First-principles data

## Al1 N2 Ti1 (#141), substitutional Cd impurity at the Ti site (Cd_Ti), chemically ordered alloy
optB86b-vdW on r2SCAN geometries results
remark: not checked against measurements
solution energy (against bulk Cd and bulk Ti): 5.78 eV

## monoclinic hafnium oxide, In–Nb defect pair (In_Hf–Nb_Hf), charge +1, spin 1/2, about C1 symmetry, nucleus: Hf with 7 O at 2.04 to 2.23 Å, 2.23 Å from the atom with the most spin
HSE06 results
remark: the isotropic part lacks core polarization
isotropic ¹⁷⁷Hf hyperfine coupling a: -14.5 MHz
axial ¹⁷⁷Hf hyperfine coupling b (A∥ = a + 2b): -0.70 MHz

## amorphous indium zinc oxide with an atomic In:Zn ratio of 1:1, O atom (bonded to 2 In and 2 Zn; 3.21 Å from the defect) at an O vacancy (charge +2; the missing O was bonded to 4 In; nearest metals In at 2.6 Å, In at 2.7 Å, In at 2.7 Å, In at 2.8 Å and Zn at 3.4 Å)
r2SCAN results
remark: such values missed their lab check; a learned potential made the glass; includes a lasting rearrangement of the glass
quadrupole coupling C_Q of ¹⁷O: -2.51 MHz
field-gradient asymmetry η: 0.55

## reaction Hf(CH3O)(MeCp)* → Hf(CH3O)* + (MeCp)* on Hf/N-terminated HfN(100)
harmonic transition-state theory on RPBE//rev-vdW-DF2 results
log10 of the forward rate constant in s⁻¹ (200 °C): -11.0
log10 of the forward rate constant in s⁻¹ (300 °C): -6.9
log10 of the forward rate constant in s⁻¹ (400 °C): -4.0
log10 of the backward rate constant in s⁻¹ (300 °C, per site at unit coverages): 6.4

## P42/nmc tetragonal HfO2, Y on 12.5% of cation sites, compensating O vacancies on 3.12% of O sites, epitaxially strained to the (001) plane of the polar phase at -2% biaxial strain, in its own lowest-energy orientation, single Hf28Y4O62 SQS
r2SCAN+rVV10 results
remark: the tetragonal cell is distorted, and is tetragonal only on average
mean Bader charge of Y: 2.26 e
mean Bader charge of Hf: 2.73 e
mean Bader charge of O: -1.38 e

## single Na atom adsorbed on 4H-SiC(0001) whose top-layer Si atoms each carry one H
transition-state theory on PBEsol with r2SCAN+rVV10's prefactor results
remark: the same calculation in r2SCAN+rVV10 missed its lab check on barriers
rate per path of hopping in the easiest direction (25 °C): 6.4e+10 s⁻¹

## amorphous In-Ga-Zn oxide (In:Ga:Zn = 2:1:2), In atom (with a share of the trapped electrons; neighbours O at 2.11, 2.23, 2.24, 2.25 and 2.41 Å; nearest metal In at 2.93 Å; 1.97 Å from the defect) at an O vacancy (charge 0; the missing O was bonded to 2 In and 1 Ga; nearest metals In at 1.5 Å, In at 2.0 Å, Ga at 2.1 Å, Ga at 3.2 Å and Zn at 3.4 Å)
LAK ΔSCF on r2SCAN geometries results
remark: not checked against measurements; a learned potential made the glass
core-level In 3d binding-energy shift (relative to its element's mean in the defect-free film): -0.49 eV

## clean rutile SnO2(110) slab, ordered monolayer of the carboxylic acid C7H6O2 (R-COOH → RCOO* + H*, R = phenyl, H* on a surface anion), packing density 3.11 molecules/nm², 2 per supercell
rev-vdW-DF2 results
remark: this kind of calculation missed its lab check; sensitive to the slab's thickness; such changes were mostly too negative
change in work function on coating (the step in the vacuum level, with no band bending): -2.22 eV